DFT results

## amorphous O$_{0.5714}$In$_{0.1429}$Ga$_{0.1429}$Zn$_{0.1429}$, Re dopant on an In site, arithmetic mean over sites
hybrid DFT (HSE06) results
remark: this method missed its lab check; a learned potential made the glass; only 3 of 6 sites gave a value
Et − EV, vertical transition 0 → +1: 1.33 eV
unrelaxed charge transition level, energy below E_CBM, 0 → +1 in the 0 geometry: 1.42 eV